Simulation summary

In experiments on Pb (Fm-3m), the mean surface energy is 0.62 J/m² (high temperature, printed temperature unit doubtful). When a (0001) slab of hcp metallic lead (P6_3/mmc) (14.6 Å slab) is calculated with PW91 (remark: doubtful: it includes the strain energy of another functional's geometry), the specific surface energy is 0.31 J m⁻². We ran SevenNet-l3i5+D3(BJ) (machine-learned potential) on a neutral interstitial O atom in Al3PAsSb (Cm) (36-atom cell, chemical potentials of the pure elements) and found that its E_f is -2.06 eV. In experiments on bulk HfS2 (P-3m1), the band gap is 1.96 eV. When a free-standing 2D crystal of CdI2-type hafnium disulphide (1L) is calculated with PBE0@PBE, the calculated band gap is 2.90 eV. When ordered In0.5Al0.5Bi (Amm2) is calculated with DFT (PBEsol), the a-axis length is 5.410 angstrom, the b is 6.041 angstrom, the lattice parameter c is 6.660 angstrom, the density is 8.541 g/cm³, the nearest-neighbor distance averaged over all atoms is 3.033 angstrom and the minimum distance between any two atoms is 3.032 angstrom. When Al2CoRu (P4/mmm) is calculated with DFT (PBE), the elastic Debye temperature θD is 576.2 K. When C substituting for N in ScGa2AlN4 (P-42m) (C doping level: 6.25%) is calculated with DFT (LDA), the total magnetic moment per cell is 1 Bohr magnetons and the maximum atom-resolved spin moment is 0.655 Bohr magnetons. We ran r2SCAN+D3(BJ) on ZrCl3 (P63/mcm) (remark: doubtful) and found that its electronic density of states near the Fermi level (within about 0.4 eV) is 0.497 states/eV per atom. We ran PW91 on PbSiGeSn (Pmm2) and found that its calculated band gap is 0.00 eV.